compound	symmetry	system	lab value	theory	shear modulus G [GPa]	elastic modulus (E) [GPa]
CoFeW$_2$Si$_2$	Ama2	-	-	r2SCAN	149.9	378
rock salt TiN	Fm-3m	-	shear modulus 210 GPa (polycrystal, 298 K), Young's modulus 345 GPa	r2SCAN	202	495
AlPtY	Pnma	-	-	r2SCAN	37	101
NiB	Pnma	-	-	r2SCAN	122	319
W2Ni3Si	R-3m	-	-	r2SCAN	162.4	411
Zn2Al2S5	R-3m	-	-	r2SCAN+rVV10	26.1	66.2
Mn$_{16}$O$_{31}$	Amm2	-	-	r2SCAN+U	109	281
HfFe2Si2	I4/mmm	-	-	r2SCAN	78	203
SnAu$_2$HgSe$_4$	I222	-	-	r2SCAN+rVV10	12	31
sulvanite-type TaCu$_3$Se$_4$	-	-	-	r2SCAN	24	60
PbFCl-type EuOCl	-	-	-	r2SCAN	37	94
marcasite MnSb$_2$	-	spin polarization neglected	-	r2SCAN	53	136
hexagonal CsNiF3	P63/mmc	-	-	r2SCAN+rVV10	14	36
AlBe$_2$B	Cmcm	-	-	r2SCAN	109	257
Bi$_3$Cs$_{13}$F$_4$	Im-3m	-	-	r2SCAN	7	17
Au$_2$PtPd	R-3m	-	-	r2SCAN	48	132
PdZrSb	Pnma	-	-	PBE	34	93
PbBaO$_3$	Imma	-	-	r2SCAN	41	109
AuCaSi	P-6m2	-	-	r2SCAN	26	68
Heusler SnZrCo$_2$	-	-	-	r2SCAN	87.4	222
Ruddlesden-Popper Cr$_2$Sr$_3$O$_7$	-	-	-	PBE	79.1	200
Ba$_2$TaO$_6$B	Cc	-	-	r2SCAN	45	117
Ce$_2$SbH$_3$	P-3m1	-	-	r2SCAN	37	94
CaLu4ON4	I4/mmm	-	-	r2SCAN	136.1	322
GaOsZr	P-62m	-	-	PBE	60	161
Cu$_3$BrCl$_2$	P3m1	-	-	r2SCAN+rVV10	9	25
Fe$_2$YGeSi	I4mm	-	-	r2SCAN	66	168
CoO$_2$H	R3m	-	-	r2SCAN	66	173
α-MoB	-	-	Young's modulus 345 GPa (α, 298 K)	r2SCAN	216.9	532
Th2ReOs3	R-3m	-	-	r2SCAN	45	127
V$_3$HO$_3$	Pm-3m	-	-	PBE	153	384
Be$_3$Ni$_2$V	P6/mmm	-	-	r2SCAN	121	297